Computed values

With r²SCAN+U, we obtain for CrO2 (Pnma) an imaginary part of the interband dielectric function at 3 eV of 0.91 and an imaginary part of the interband dielectric function at 5 eV of 7.9.
With r2SCAN, we obtain for Sr3O(OH)4 (P-3m1) a r2SCAN gap without SOC of 4.00 eV.
Calculations on Y6BiAs2Se3 (C2/m) with r²SCAN+rVV10 yield an unscreened Drude plasma frequency ħω_p of 3.68 eV, a smallest principal value of unscreened ħω_p of 3.00 eV, a lowest plasmon energy of 1.54 eV, a width of the transparency window above the plasmon of 0.00 eV, a solar absorptance at zero transmittance of 57 % and a T_vis of a 10 nm film of 64 %.
With r2SCAN, we obtain for FeCo6Ge3 (P21/m) a worst-axis resistivity scaling figure of merit ρ_0 × λ of 21.4 ×10⁻¹⁶ Ω m² and a charge-current spin polarization P_j of 94 %.
Calculations on PdGaSn3 (C2/m) with r2SCAN yield an imaginary part of the interband dielectric function at 0.5 eV of 130, an imaginary part of the interband dielectric function at 0.75 eV of 90, an imaginary part of the interband dielectric function at 1 eV of 67, an imaginary part of the interband dielectric function at 1.25 eV of 55, an imaginary part of the interband dielectric function at 1.5 eV of 46 and an imaginary part of the interband dielectric function at 2 eV of 32.
Calculations on Rb2Pu3OsO12 (P-1) with r²SCAN+U yield a V_zz at the Rb nucleus of 4.81 ×10²¹ V/m², an electric field gradient asymmetry η at the rubidium nucleus of 0.61, a magnitude of e²qQ/h at the Rb site of 15.5 MHz and a highest NQR transition frequency for Rb of 8.22 MHz.
With r2SCAN, we obtain for La8Co2Pt3 (C2/m) an electron occupation of the 5d subshell per lanthanum atom of 2.1, a lanthanum 5d band centre (filled states only, Fermi level at zero) of -1.94 eV, an electron occupation of the 4f subshell per lanthanum atom of 0.2, a lanthanum 4f band centre (filled states only, Fermi level at zero) of -1.91 eV, an electron occupation of the 3d subshell per cobalt atom of 8.0 and a cobalt 3d band centre (filled states only, Fermi level at zero) of -1.55 eV.
Calculations on Li2SrPuO6 (R-3) with r2SCAN yield a hole effective mass in the ab plane of 4.5 mₑ and a m_h* along c of 7.5 mₑ.
Calculations on PdPt9Cu2 (P4/mmm) with r2SCAN yield an unscreened Drude plasma frequency ħω_p of 5.61 eV, a smallest principal value of unscreened ħω_p of 5.16 eV, a plasmonic quality factor −ε_1/ε_2 at 633 nm of 0.95, a solar absorptance at zero transmittance of 22 %, a T_vis of a 10 nm film of 19 % and a spectral width of the indefinite-permittivity range of 0.00 eV.
With r²SCAN+rVV10, we obtain for C14H14BrFO (P1) a second-order elastic constant C44 of 4.5 GPa, a second-order elastic constant C55 of 6.7 GPa, a second-order elastic constant C66 of 14.2 GPa, a second-order elastic constant C14 of 0.5 GPa, a second-order elastic constant C15 of -1.4 GPa and a second-order elastic constant C16 of 3.8 GPa.
Calculations on VFe6Si5 (Immm) with r2SCAN yield a net magnetic moment μ of 0.00 Bohr magnetons per atom.
With r²SCAN+rVV10 shifted to the HSE06 gap, we obtain for C26H31NO4 (P1) a 589 nm refractive index along an indicatrix axis inclined at 13° to a of 1.66, a n(589 nm) at 39° from c of 1.76 and a refractive index at 589 nm for light polarized at 51° to b of 1.81.
Calculations on ZnGaSn (F-43m) with r2SCAN yield a shortest Zn–Ga bond length of 2.75 Å and a shortest Zn–Sn bond length of 2.75 Å.
With r2SCAN, we obtain for Lu2CoB6 (Pbam) a mean Bader effective charge Q_B of Lu of 1.70 e, a mean Bader effective charge Q_B of Co of 0.26 e and a mean Bader effective charge Q_B of B of -0.61 e.
With r2SCAN, we obtain for TiVW (P4/nmm) an imaginary part of the interband dielectric function at 3 eV of 18 and an imaginary part of the interband dielectric function at 5 eV of 16.
With r2SCAN, we obtain for ThCd3 (P6_3/mmc) a 450 nm reflectance of 47 %, a 550 nm reflectance of 63 %, a 633 nm reflectance of 65 % and a 650 nm reflectance of 65 %.